DFT results

According to r2SCAN meta-GGA, BaPaNi2P2 [P-3m1, trigonal] (wavelength: 633, thickness: 10) has a minimum plasma energy over polarizations of 1.52 eV, a reflectance at 633 nm of 48 %, a quasi-static Q_LSPR (−ε1/ε2) at 633 nm of 0.00, a CIE L* of 74, a redness (a*) of 1 and a CIE 1976 colour parameter b* of 8. According to r2SCAN meta-GGA, IrO3 [Cmcm, orthorhombic] has a minimum plasma energy over polarizations of 0.60 eV, a fraction of incident solar radiation absorbed by a flat surface of 51 %, a quasi-static Q_LSPR (−ε1/ε2) at 633 nm of 0.00, a reflectance at 633 nm of 42 % and a visible light transmittance of a film 10 nm thick of 44 %. According to r2SCAN+rVV10, K3Re2P4 [Cm, monoclinic] has a minimum plasma energy over polarizations of 0.12 eV, a fraction of incident solar radiation absorbed by a flat surface of 76 %, a quasi-static Q_LSPR (−ε1/ε2) at 633 nm of 0.00 and a reflectance at 633 nm of 23 %. According to DFT (PBEsol), Ir2GaGe [Fm-3m, cubic] (wavelength: 800, thickness: 10) has a minimum plasma energy over polarizations of 6.04 eV, a reflectance at 800 nm of 62 %, a quasi-static Q_LSPR (−ε1/ε2) at 800 nm of 0.36, a CIE L* of 76, a redness (a*) of 3 and a CIE 1976 colour parameter b* of -1. According to r2SCAN+rVV10, Cs2Ag3BH4 [R3m, rhombohedral] has a minimum plasma energy over polarizations of 0.25 eV, a fraction of incident solar radiation absorbed by a flat surface of 42 %, a quasi-static Q_LSPR (−ε1/ε2) at 633 nm of 1.11, a reflectance at 633 nm of 61 %, a visible light transmittance of a film 10 nm thick of 89 % and a reflectance difference between polarizations at 633 nm of 68 points. At the DFT (PBE) level, Zr4PdZn [Cmmm, orthorhombic] (wavelength: 633, thickness: 10) shows a minimum plasma energy over polarizations of 2.83 eV, a reflectance at 633 nm of 59 %, a quasi-static Q_LSPR (−ε1/ε2) at 633 nm of 0.05, a CIE L* of 83, a redness (a*) of -4 and a CIE 1976 colour parameter b* of 3. According to r2SCAN meta-GGA, AcB6 [P6/mmm, hexagonal] has a minimum plasma energy over polarizations of 2.36 eV, a fraction of incident solar radiation absorbed by a flat surface of 61 %, a quasi-static Q_LSPR (−ε1/ε2) at 555 nm of 0.00, a reflectance at 555 nm of 14 %, a visible light transmittance of a film 10 nm thick of 86 % and a reflectance difference between polarizations at 555 nm of 4 points. According to r2SCAN meta-GGA, LiAu2Al [Fm-3m, cubic] (wavelength: 633, thickness: 10) has a minimum plasma energy over polarizations of 8.70 eV, a lowest plasmon energy of 16.48 eV, a transparency bandwidth above the lowest plasmon energy of 0.00 eV, a reflectance at 633 nm of 73 %, a quasi-static Q_LSPR (−ε1/ε2) at 633 nm of 1.12 and a CIE L* of 85. According to DFT (PBEsol), Na2SnBi [P4/mmm] (wavelength: 633, thickness: 10) has a minimum plasma energy over polarizations of 2.24 eV, a principal plasma energy ratio ħω_p,mid/ħω_p,max of 1, a transparency bandwidth above the lowest plasmon energy of 0.00 eV, a reflectance at 633 nm of 73 %, a quasi-static Q_LSPR (−ε1/ε2) at 633 nm of 4.71 and a CIE L* of 90. At the DFT (PBEsol) level, distorted rutile MoO2 (wavelength: 633, thickness: 10) shows a minimum plasma energy over polarizations of 2.00 eV, a reflectance at 633 nm of 39 %, a quasi-static Q_LSPR (−ε1/ε2) at 633 nm of 0.07, a CIE L* of 56, a redness (a*) of 17 and a CIE 1976 colour parameter b* of 9. According to r2SCAN meta-GGA, Zr3CdC [Pm-3m, cubic] has a minimum plasma energy over polarizations of 3.70 eV, a fraction of incident solar radiation absorbed by a flat surface of 51 %, a quasi-static Q_LSPR (−ε1/ε2) at 450 nm of 0.18, a reflectance at 450 nm of 59 % and a reflectance difference between polarizations at 450 nm of 0 points. According to r2SCAN meta-GGA, Hf2Zr2B2Cl3 [R3m, rhombohedral] (wavelength: 633, thickness: 10) has a minimum plasma energy over polarizations of 0.29 eV, a reflectance at 633 nm of 42 %, a quasi-static Q_LSPR (−ε1/ε2) at 633 nm of 0.00, a CIE L* of 68, a redness (a*) of 3 and a CIE 1976 colour parameter b* of 11.